When a gain peak (mostly the O-H stretch of OH bonded to Si) in the infrared difference spectrum (after less before, reacting groups only, field normal to the surface, 20 cm-1 line width) of the step O-HfCl3* + MeNH2 → O-HfCl2(NHMe)* + HCl (earlier: HfCl4 binds at O-H and loses Cl as HCl) on α-cristobalite SiO2(101) with 4.9 single silanols per nm² (1.6 nm² cell) is calculated with r²SCAN+rVV10 (remark: such values missed their lab check in r2SCAN+rVV10; the product may have lower forms), the harmonic wavenumber is 3828 cm-1.